DFT results

Within TASK, near-interface Sb_Si in SiO$_{2}$/4H-SiC (polar faces) (SiC side of interface 2 between C-face 4H-SiC(000$\bar{1}$) and SiO$_{2}$, depth 1.3 Å, site with bonds to 4 C) (remark: one site in one model; includes a wider rearrangement of the stack; not converged with the cell's size; the same calculation in HSE06 missed its lab check) is found to have a defect level (+1/-1) above E$_{V}$ of 4H-SiC of 1.90 eV.